Calculated properties

- vanadium tetraphosphide (#15), interstitial H atom: r2SCAN binding energy of a single interstitial H atom -0.56 eV, lattice volume expansion due to a single hydrogen interstitial -0.9 Å³, ΔM_tot of the cell on adding one H atom 1 μ_B
- AgHgS (#12): r²SCAN+rVV10 computed band gap Eg 1.15 eV
- LuZn3N3 (#194): r2SCAN atomic volume 12.0 Å³ per atom
- BiGaO2 (#194): r2SCAN mass per unit volume 8.91 g/cm3, ΔE vs. competing phases 211 meV atom⁻¹, E_coh 4.07 eV/atom, D(EF) 0.13 per eV per atom
- BaSbF5 (#57): r²SCAN+rVV10 mass per unit volume 4.95 g/cm3, ΔE vs. competing phases -67 meV atom⁻¹, E_coh 4.66 eV/atom
- Li2GeN2 (P21/c), (100) surface: r2SCAN specific surface energy 0.61 J/m²
- Ta5C4(001) surface (#87), sites: 1: RPA, on RPBE's structures fluorine adsorption energy in the random phase approximation -1.47 eV
- ZrTi2Te (#82): r2SCAN mass per unit volume 6.50 g/cm3, ΔE vs. competing phases 79 meV atom⁻¹, E_coh 4.77 eV/atom, D(EF) 0.80 per eV per atom